Formula & System & Theory & Remark & Result \\
\hline
amorphous phase of In-Ga-Zn-O with 4:2:3 cation stoichiometry & O atom (bonded to 2 In and 1 Zn; to 2 In and 2 Zn without the defect; 2.73 Å from the defect) at an O vacancy holding two H (charge +2; as one H on metal and a hydroxyl; the missing O was bonded to 3 In; nearest metals In at 2.1 Å, In at 2.5 Å, Zn at 2.8 Å, In at 2.9 Å and Zn at 3.4 Å) & r2SCAN & such values missed their lab check; a learned potential made the glass & C_Q (e²qQ/h) of ¹⁷O 4.08 MHz; η$_{Q}$ 0.72 \\
amorphous phase of In-Ga-Zn-O with 2:1:2 cation stoichiometry & O atom (bonded to 2 In and 2 Zn; 3.43 Å from the defect) at interstitial H (charge -1; as a hydroxyl; nearest metals Zn at 2.5 Å, In at 2.6 Å, Ga at 2.6 Å, Zn at 2.6 Å and Zn at 2.7 Å) & r2SCAN & such values missed their lab check; a learned potential made the glass; it may ionize in a larger cell; metals trap two of the electrons, and in HSE06 such forms are almost never as stable as charge +1 & C_Q (e²qQ/h) of ¹⁷O 3.37 MHz; η$_{Q}$ 0.60 \\
amorphous Ga-Zn oxide (Ga:Zn = 1:2) & O atom (bonded to 2 Ga and 2 Zn; 3.11 Å from the defect) at interstitial H (charge -1; as a hydroxyl; nearest metals Ga at 2.3 Å, Zn at 2.3 Å, Zn at 2.4 Å, Zn at 2.6 Å and Zn at 2.7 Å) & HSE06 on r2SCAN geometries & such values missed their lab check; a learned potential made the glass; metals trap two of the electrons, and in HSE06 such forms are almost never as stable as charge +1; includes a lasting rearrangement of the glass; the sign means little, as η is near 1 & C_Q (e²qQ/h) of ¹⁷O 3.77 MHz \\
a-InGaZnO$_{4}$ (cooling rate 270 K/ps) & O atom (of a hydroxyl; neighbours Zn at 2.01 Å (which has 5 O), In at 2.14 Å (5 O); H at 0.979 Å; 0.98 Å from the defect) at an O vacancy holding two H (charge +2; as one H on metal and a hydroxyl; the missing O was bonded to 2 In and 1 Ga; nearest metals Ga at 1.8 Å, In at 2.4 Å, Zn at 2.9 Å, In at 3.0 Å and In at 3.7 Å) & LAK on r2SCAN geometries & such values missed their lab check; a learned potential made the glass & C_Q (e²qQ/h) of ¹⁷O -5.83 MHz; η$_{Q}$ 0.67 \\
amorphous phase of In-Ga-Zn-O with 10:1:1 cation stoichiometry & O atom (bonded to 3 In; 3.06 Å from the defect) at interstitial H (charge +1; as a hydroxyl; nearest metals In at 2.5 Å, In at 2.7 Å, Zn at 2.7 Å, In at 2.9 Å and In at 3.1 Å) & LAK on r2SCAN geometries & such values missed their lab check; a learned potential made the glass & C_Q (e²qQ/h) of ¹⁷O 3.64 MHz \\
amorphous In-Ga-Zn oxide (In:Ga:Zn = 1:3:2) & O atom (bonded to 2 Ga and 2 Zn; to 2 Ga and 1 Zn without the defect; 3.13 Å from the defect) at an O vacancy holding one H (charge -1; as H on metal; the missing O was bonded to 1 In, 1 Ga and 1 Zn; nearest metals Zn at 1.8 Å, In at 2.3 Å, Ga at 2.8 Å, Zn at 3.2 Å and Ga at 3.5 Å) & HSE06 on r2SCAN geometries & such values missed their lab check; a learned potential made the glass; metals trap two of the electrons, and in HSE06 such forms are almost never as stable as charge +1; includes a lasting rearrangement of the glass & C_Q (e²qQ/h) of ¹⁷O 4.44 MHz \\
amorphous In2O3 & O atom (bonded to 3 In at 2.23 to 2.25 Å), defect-free, quenched sample 4 & r2SCAN & such values missed their lab check; a learned potential made the glass & C_Q (e²qQ/h) of ¹⁷O 2.94 MHz; η$_{Q}$ 0.87 \\
amorphous Ga$_{2}$O$_{3}$ & O atom (bonded to 4 Ga at 1.90 to 2.10 Å), defect-free, quenched sample 1 & LAK on r2SCAN geometries & such values missed their lab check; a learned potential made the glass & C_Q (e²qQ/h) of ¹⁷O -4.21 MHz \\
amorphous In-Zn mixed oxide with a molar In-to-Zn ratio of 1:5 & O atom (bonded to 4 Zn; 3.52 Å from the defect) at an O vacancy (charge +2; the missing O was bonded to 4 Zn; nearest metals Zn at 2.0 Å, Zn at 2.4 Å, Zn at 2.4 Å, Zn at 2.5 Å and Zn at 3.2 Å) & HSE06 on r2SCAN geometries & such values missed their lab check; a learned potential made the glass; includes a lasting rearrangement of the glass & C_Q (e²qQ/h) of ¹⁷O -2.50 MHz \\
amorphous phase of In-Ga-Zn-O with 2:1:1 cation stoichiometry & O atom (bonded to 2 In and 1 Ga; 2.83 Å from the defect) at an O vacancy holding one H (charge -1; as H on metal; the missing O was bonded to 1 In and 2 Ga; nearest metals Ga at 1.9 Å, In at 2.0 Å, Ga at 2.7 Å, Zn at 3.1 Å and Zn at 3.3 Å) & LAK on r2SCAN geometries & such values missed their lab check; a learned potential made the glass; it may ionize in a larger cell; metals trap two of the electrons, and in HSE06 such forms are almost never as stable as charge +1 & C_Q (e²qQ/h) of ¹⁷O 5.42 MHz \\
amorphous In-Ga-Zn oxide (In:Ga:Zn = 5:1:6) & O atom (neighbours In at 2.07 Å (which has 5 O), In at 2.07 Å (5 O), In at 2.12 Å (5 O); 2.74 Å from the defect) at an O vacancy (charge +2; the missing O was bonded to 1 In, 1 Ga and 1 Zn; nearest metals Zn at 2.4 Å, Ga at 2.7 Å, In at 2.8 Å, Zn at 3.2 Å and Zn at 3.3 Å) & HSE06 on r2SCAN geometries & such values missed their lab check; a learned potential made the glass & C_Q (e²qQ/h) of ¹⁷O 4.36 MHz; η$_{Q}$ 0.38 \\
amorphous In-Ga-Zn oxide (In:Ga:Zn = 1:2:1) & O atom (bonded to 3 In and 1 Zn at 1.92 to 2.39 Å), defect-free, quenched sample 3 & LAK on r2SCAN geometries & such values missed their lab check; a learned potential made the glass; the sign means little, as η is near 1 & C_Q (e²qQ/h) of ¹⁷O -1.90 MHz \\